compound	space group	system	theory	remark	result
ordered Sn0.375Si0.625	P-43m	-	GFN1-xTB (tight binding)	-	estimated Vickers hardness (empirical correlation) 3.935 GPa; vL (polycrystal) 5.170 km s⁻¹; transverse elastic wave velocity in the polycrystal 2.543 km s⁻¹; Debye temperature (elastic) 288.6 K
vanadium silicide VSi	Cmmm	-	AM05	-	lowest zone-center optical phonon frequency (negative if imaginary) -60.14 cm⁻¹
tungsten molybdenum sulfide W2MoS6	P3m1	under biaxial strain of -3% in the (0001) plane	r2SCAN+D3(BJ)	-	theoretical band-gap energy 1.20 eV
Al4Se3S	P3m1	+1.6% biaxial strain in the (0001) plane	MACE-MPA-0+D3(BJ) (machine-learned potential)	-	cell volume per atom 24.4 Å^3/atom
InAuSb2	P3m1	-	DFT (PBEsol)	-	enthalpy of formation 0.08 eV per atom
cubic STO	-	-3% biaxial strain parallel to (111), zero out-of-plane strain	DFT (PBEsol)	-	mean nearest-neighbor separation 2.062 Å; shortest center-to-vertex distance in the Sr coordination polyhedron 2.672 Å; longest Sr–X distance (X = first-shell neighbor) 2.728 Å
Pb2MnHgO4	P4/mmm	-	DFT (PBE)	-	largest local spin magnetic moment μ_spin 2.560 μB
In4Al2P3As3	Pmm2	-	DFT (PBE)	-	theoretical minimum direct band gap 0.714 eV
barium rhodium vanadium oxide Ba3RhVO7	I4mm	-	MACE-MPA-0 (machine-learned potential)	-	cell volume per atom 14.8 Å^3/atom
ordered Hf0.5Ti0.5O2	I41md	under biaxial strain of +0.75% in the (001) plane	DFT-LDA	-	electron effective mass m* 1.12 m₀
ordered Si0.5Sn0.5	Pmma	-1% strain applied along the [010] axis	DFT (PBE)	-	elastic strain energy 0.900 meV atom⁻¹; uniaxial normal stress (compression negative) -0.960 GPa
bismuth manganite (BiMnO3)	R3m	-	DFT-LDA	doubtful: it includes the strain energy of another functional's geometry	enthalpy of formation -1.59 eV per atom